{"formula": "pristine cubic TaN(100), distorted", "case": "reaction HfCp(NMe2)3 → C11H22HfN3* + H* (by C-H scission, on the surface's metal atoms; HfCp(NMe2)3 = (cyclopentadienyl)tris(dimethylamido)hafnium), 1.54 nm² surface unit cell, gas-phase pressure of 10 Pa", "xc": "transition-state theory on r2SCAN+rVV10", "remark": "this method missed its lab check on sticking probabilities; a structure isn't fully relaxed; the ideal slab's distortion is peculiar to this cell; with estimated vibrations", "log10(k_−1/s⁻¹) for the reverse step at 250 °C": -3.8, "log10 of the reactive sticking probability at 250 °C": 0.0}
{"formula": "clean Cu(111) surface", "case": "reaction C12H28NSi* + H2 → SiMe2(nOct)(NMe2) + H* at a full inhibitor layer of (dimethylamino)dimethyl(octyl)silane (bound by SiMe2(nOct)(NMe2) → SiC12H28N* + ½ H2; 1.3 per nm²), 1.48 nm² surface unit cell, gas-phase pressure of 10 Pa", "xc": "transition-state theory on optB88-vdW//r2SCAN+rVV10", "remark": "r2SCAN+rVV10 missed its lab check on layers' densities and losses; crowded by its periodic images", "log10(k_−1/s⁻¹) for the reverse step at 250 °C": -1.4, "log10 of the reactive sticking probability at 250 °C": -8.3}
{"formula": "bare TiN(100) surface", "case": "reaction SiC3H9* + Cl* → SiC2H6Cl* + CH3* at a full inhibitor layer of chlorotrimethylsilane (bound by SiMe3Cl → SiC3H9* + Cl*; 2.2 per nm²), 1.78 nm² of surface per supercell", "xc": "transition-state theory on r2SCAN+rVV10", "remark": "this method missed its lab check on layers' densities and losses; the products may lie far above their lowest places; with estimated vibrations", "log10(k_−1/s⁻¹) for the reverse step at 250 °C": 8.1}
{"formula": "clean W(110) surface", "case": "reaction WOCl4 → WOCl3* + Cl* at a full inhibitor layer of butanethiol (bound by BuSH → C4H9S* + ½ H2; 6.1 per nm²), 1.48 nm² surface unit cell, gas-phase pressure of 10 Pa", "xc": "transition-state theory on r2SCAN+rVV10", "remark": "not checked against measurements; from a constrained structure, not a true saddle; the inhibitors move aside, over an unknown barrier; the top may be a constrained point on the way into the layer; the top of the way in, as none of the reaction's own was located; with estimated vibrations", "log10(k_−1/s⁻¹) for the reverse step at 400 °C": -5.6, "log10 of the reactive sticking probability at 400 °C": -20.4}
{"formula": "clean Ru(0001) surface", "case": "reaction TiCl4 → TiCl4* (between the inhibitors) at a full inhibitor layer of bis(dimethylamino)dimethylsilane (bound by SiMe2(NMe2)2 → SiC6H17N2* + ½ H2; 1.9 per nm²), 1.57 nm² surface unit cell, gas-phase pressure of 10 Pa", "xc": "transition-state theory on rev-vdW-DF2//r2SCAN+rVV10", "remark": "not checked against measurements; from a constrained structure, not a true saddle; other bonds change too; the inhibitors move aside, over an unknown barrier; the top may be a constrained point on the way into the layer; with estimated vibrations", "log10(k_−1/s⁻¹) for the reverse step at 250 °C": -1.6}
{"formula": "amorphous Al2O3 surface bearing 7.2 OH groups per nm²", "case": "reaction O-[C4H12NSi]* + WCl5 → O-WCl4* + [C4H12NSi]Cl at a full inhibitor layer of bis(dimethylamino)dimethylsilane (bound by SiMe2(NMe2)2 + H* → SiC4H12N* + C2H7N; 1.8 per nm²), 1.11 nm² surface unit cell, gas-phase pressure of 10 Pa", "xc": "transition-state theory on optB88-vdW//r2SCAN+rVV10", "remark": "not checked against measurements; from a constrained structure, not a true saddle; one patch of a glass that a learned potential made; the slab has a lower form; the true top may be higher; with estimated vibrations", "log10(k_−1/s⁻¹) for the reverse step at 400 °C": 7.6, "log10 of the reactive sticking probability at 400 °C": -1.4}
{"formula": "clean Mo(110) surface", "case": "reaction MoF6 → MoF4* + F* + F* at a full inhibitor layer of pyridine (bound by pyridine → C5H4N* + ½ H2; 4.6 per nm²), 1.54 nm² surface unit cell, gas-phase pressure of 10 Pa", "xc": "transition-state theory on rev-vdW-DF2//r2SCAN+rVV10", "remark": "not checked against measurements; each molecule is taken to wait as the bound ion; from a constrained structure, not a true saddle; the inhibitors move aside, over an unknown barrier; the top may be a constrained point on the way into the layer; with estimated vibrations", "log10(k_−1/s⁻¹) for the reverse step at 400 °C": 8.4}
{"formula": "amorphous SiO2 surface bearing 4.1 OH groups per nm²", "case": "reaction [C6H5O3P]H* + MoO2Cl2 → [C6H5O3P]MoO2Cl* + HCl at a full inhibitor layer of phenylphosphonic acid (bound by PhPO3H2 + OH* → PC6H6O3* + H2O; 3.4 per nm²), less one molecule per cell,, 1.45 nm² surface unit cell, gas-phase pressure of 10 Pa", "xc": "transition-state theory on r2SCAN+rVV10", "remark": "not checked against measurements; a chelated product may be lower; one patch of a glass that a learned potential made; the slab has a lower form; with estimated vibrations", "log10(k_−1/s⁻¹) for the reverse step at 400 °C": 11.6}
{"formula": "amorphous HfO2 surface bearing 6.7 OH groups per nm²", "case": "reaction O-H* + HfCp(NMe2)3 → O-Hf(C5H5)(NMe2)2* + HNMe2 (HfCp(NMe2)3 = (cyclopentadienyl)tris(dimethylamido)hafnium) at a full inhibitor layer of 1,3-dimethylimidazol-2-ylidene (bound by IMe + H* → C5H9N2*; 0.8 per nm²), 1.19 nm² surface unit cell, gas-phase pressure of 10 Pa", "xc": "transition-state theory on rev-vdW-DF2//r2SCAN+rVV10", "remark": "not checked against measurements; from a constrained structure, not a true saddle; one patch of a glass that a learned potential made; the rate leaves out the wait in a deeper state, so may be far too fast; the top may be a constrained point on the way into the layer; with estimated vibrations", "log10(k_−1/s⁻¹) for the reverse step at 250 °C": 2.2, "log10 of the reactive sticking probability at 250 °C": -4.2}
{"formula": "native oxide of Co metal (wurtzite CoO(0001) model, 5.7 bridging OH groups per nm²)", "case": "reaction [C2H5O]* + Hf(NMe2)4 → NMe2* + [C2H5O]Hf(NMe2)3 (Hf(NMe2)4 = tetrakis(dimethylamido)hafnium) at a full inhibitor layer of ethanol (bound by EtOH + OH* → C2H5O* + H2O; 5.7 per nm²), less one molecule per cell,, 1.40 nm² surface unit cell, gas-phase pressure of 10 Pa", "xc": "transition-state theory on rev-vdW-DF2//r2SCAN+rVV10", "remark": "not checked against measurements; from a constrained structure, not a true saddle; in the adsorbed product the ligand only bridges to the surface; other bonds change too; this method nearly closes the oxide's gap; with estimated vibrations", "log10(k_−1/s⁻¹) for the reverse step at 250 °C": 6.8}